First-principles data

Al2 La1 Pd5 (I4/mmm), (100) slab, slab thickness = 10.4 Å by r²SCAN -> density of states within about 0.2 eV of the Fermi level 0.411 states/eV per atom
Pd1 Ta5 (Cmmm), (010) slab, slab thickness = 20.2 Å by BEEF-vdW -> density of states within about 0.2 eV of the Fermi level 1.029 states/eV per atom
Co2AuCuSn4 (P-3m1), (10-10) surface, 7.0 Å film by r²SCAN -> density of states within about 0.2 eV of the Fermi level 0.561 states/eV per atom
Au1 Pt1 Ti1 (I4mm), (110) slab, slab thickness = 7.1 Å by HISS+SOC -> density of states within about 0.2 eV of the Fermi level 0.490 states/eV per atom
Sc4Ru2PdGa (R-3m), (11-20) surface, 11.4 Å film by WC -> density of states within about 0.2 eV of the Fermi level 0.654 states/eV per atom
Ni1 Ru4 Y5 (P4/mmm) by MVS -> density of states within about 0.2 eV of the Fermi level 0.531 states/eV per atom
In1 O1 Sc1 (R-3m) by GAM -> density of states within about 0.2 eV of the Fermi level 0.342 states/eV per atom
Pd2 Sn1 Ti1 (I4/mmm), (100) slab, slab thickness = 8.5 Å by rev-vdW-DF2 -> density of states within about 0.2 eV of the Fermi level 1.052 states/eV per atom